Q: What does r2SCAN give for K3Co12Ge2As34 in C2/m (remark: the magnetic order is undecided)?
A: The magnetic moment per atom is 0.01 Bohr magnetons per atom.

Task: estimate the r²SCAN+U result for MnPO4 in C2/c.
Answer: K_0 90 GPa

Q: What does r2SCAN give for NiRu3 in P6_3/mmc?
A: The density is 11.75 g cm⁻³, the decomposition energy (negative if stable) is 119 meV per atom, the E_coh is 5.75 eV per atom and the Fermi-level density of states is 1.08 per eV per atom.

Task: estimate the r2SCAN result for the (0 0 1) facet of Be13Al2Si13P28 in P1 (remark: may be polar).
Answer: surface energy σ 1.24 J/m^2

Q: What does HSEsol give for CsAgTe in Cmcm?
A: The calculated band-gap energy is 2.41 eV.

Task: estimate the r²SCAN+rVV10 result for the (116) surface of ThRu2Si2 in I4/mmm.
Answer: E_vac − E_F 3.98 eV

Q: What does r2SCAN give for KCuCO3 in Cmce?
A: The magnetic moment per atom is 0.00 Bohr magnetons per atom.

Task: estimate the r²SCAN+rVV10 result for Mg7Zn8AlOF31 in Cm.
Answer: density 4.16 g cm⁻³, decomposition energy (negative if stable) 27 meV per atom and E_coh 4.46 eV per atom